a 2-atom Rh cluster on β-Si3N4(10-10) with 4.5 NH2 and 4.5 NH per nm², lowest heaped or upright form by r2SCAN+rVV10 (remark: may include a change of the surface itself; an atom lies within the surface) → shortest Rh-Rh distance within the cluster 2.34 Å, shortest distance to a surface N atom 2.01 Å, net Bader charge on the cluster -0.24 e, net Hirshfeld spin moment on the cluster 0.0 μB, adhesion energy against the free cluster frozen in this shape (positive if bound) 2.43 eV